Ru4Ni (Immm), (001) surface, 13.1 Å film; LDA; density of states within about 0.2 eV of the Fermi energy: 1.138 states/eV per atom
ScRu2Bi (Fm-3m); PBEsol; density of states within about 0.2 eV of the Fermi energy: 0.163 states/eV per atom; G_VRH: 92.46 GPa; Hill-averaged Young's modulus: 236.3 GPa; elastic stiffness c11: 304.9 GPa; elastic stiffness c12: 113.7 GPa; elastic stiffness c44: 90.43 GPa
tricopper silicide (Pm-3m, no. 221), (111) surface, 6.2-Å-thick slab; HSE03; density of states within about 0.2 eV of the Fermi energy: 0.249 states/eV per atom
intermetallic MgPd₆Ga₈, slab model of the (10-11) surface, thickness t ≈ 12 Å (ordered-cell indices), Al substitution at the outermost Ga sites; r2SCAN; density of states within about 0.2 eV of the Fermi energy: 0.279 states/eV per atom
intermetallic Mg₂InBi (Pmmn, no. 59), (001) surface, 10.5-Å-thick slab; HSE06 (remark: doubtful); density of states within about 0.2 eV of the Fermi energy: 0.357 states/eV per atom
niobium iridium palladium silicide Nb₂IrPdSi₂ (Pmc2₁, no. 26), (010) surface, 7.3-Å-thick slab; r2SCAN; density of states within about 0.2 eV of the Fermi energy: 0.712 states/eV per atom
intermetallic Sc₂AgGa (P4/mmm, no. 123), (110) surface, 11.7-Å-thick slab; r2SCAN; density of states within about 0.2 eV of the Fermi energy: 0.773 states/eV per atom
intermetallic Sc₃Rh₄Cu (R-3m, no. 166); PBEsol; density of states within about 0.2 eV of the Fermi energy: 0.407 states/eV per atom; G_VRH: 52.75 GPa; Hill-averaged Young's modulus: 142.9 GPa; elastic stiffness c11: 245.8 GPa; elastic stiffness c12: 134.8 GPa; elastic stiffness c13: 111.7 GPa
intermetallic Au₂SnBi (Pmmn, no. 59), (001) surface, 7.8-Å-thick slab; HSE06; density of states within about 0.2 eV of the Fermi energy: 0.286 states/eV per atom
La2PtPd2 (Immm), (001) surface, 12.1 Å film; vdW-DF3-opt2; density of states within about 0.2 eV of the Fermi energy: 0.713 states/eV per atom
vanadium hafnium niobium carbide VHf₃NbC₅, slab model of the (010) surface, thickness t ≈ 9 Å (ordered-cell indices), Ta substitution at the outermost Nb sites; r2SCAN; density of states within about 0.2 eV of the Fermi energy: 0.193 states/eV per atom
intermetallic LuCuIn (P-62m, no. 189), (10-10) surface, 18.9-Å-thick slab; PBEsol; density of states within about 0.2 eV of the Fermi energy: 0.554 states/eV per atom
USi2 (I41/amd), (100) surface, 5.8 Å film; HSE06; density of states within about 0.2 eV of the Fermi energy: 0.546 states/eV per atom
Ca2LaNi (P4mm), (110) surface, 10.0 Å film; HSEsol; density of states within about 0.2 eV of the Fermi energy: 0.608 states/eV per atom
Co3Pt2Al (P4/mmm), (110) surface, 7.6 Å film; r2SCAN; density of states within about 0.2 eV of the Fermi energy: 0.594 states/eV per atom; DOS spin polarization near EF: -42.21 %; highest spin magnetic moment among all atomic sites: 2.280 Bohr magnetons
VTi₃C₃N (R3m, no. 160), (11-20) surface, 4.5-Å-thick slab; PBEsol; density of states within about 0.2 eV of the Fermi energy: 0.467 states/eV per atom